ωB97X-D3(BJ) predicts that gaseous SnF(NH2)3⁻ (doublet, anion of: triamidofluorotin) has a largest N–Sn–N bond angle of 108 degrees.